Simulation summary

| crystal | space group | system | functional | remark | result |
|---|---|---|---|---|---|
| KHBr2 | R-3m | - | AM05 | - | cell volume per atom 37.9 A^3/atom |
| C14H24Ge2 | C2/m | - | HSE06+D3 | - | cell volume per atom 10.1 A^3/atom |
| double perovskite strontium aluminum tantalate | - | - | HSE06 hybrid DFT | - | threshold energy for strong absorption (10 per micrometer) 5.500 eV; reflectance (589 nm) 11.62 %; real refractive index (589 nm) 2.035; extinction coefficient κ (λ = 589 nm) 0.000; real refractive index (193 nm) 2.355; extinction coefficient κ (λ = 193 nm) 1.664 |
| Sn2Zn3Se2Te3 | C2/m | - | r2SCAN meta-GGA | - | formation enthalpy -0.31 eV/atom |
| Cs4Cu2PSb | Amm2 | - | PET-OMat-S (machine-learned potential) | - | lowest zone-center optical phonon frequency (negative if imaginary) 34.47 cm^-1 |
| BaSi7P10 | P1 | (001) biaxial strain, ε = +0.8% | HSE06 hybrid DFT | - | theoretical direct gap Eg,dir 1.505 eV; E(ε) − E(0) 1.145 meV atom⁻¹; average in-plane normal stress (+ tensile, − compressive) 1.121 GPa |
| IrPtNi3Al5 | P4mm | (001) biaxial strain, ε = -1.2% | HSE06 hybrid DFT | - | theoretical band gap Eg 0.00 eV |
| Pt2Ge3Se5 | R-3m | - | r2SCAN meta-GGA | doubtful | density of states N(E) averaged over approximately EF ± 0.2 eV 0.416 states/eV per atom |